## low-density a-InGaZnO$_{4}$ model with ρ = 4.75 g·cm⁻³, O atom (bonded to 2 Ga; to 2 Ga and 1 Zn without the defect; 2.36 Å from the defect) at an O vacancy holding one H (charge +1; as H on metal; the missing O was bonded to 1 In, 2 Ga and 1 Zn; nearest metals Ga at 1.9 Å, Ga at 2.2 Å, In at 2.3 Å, Zn at 2.5 Å and Ga at 3.0 Å)
HSE06 on r2SCAN geometries results
remark: such values missed their lab check; a learned potential made the glass
nuclear quadrupole coupling constant C_Q of ¹⁷O: -5.98 MHz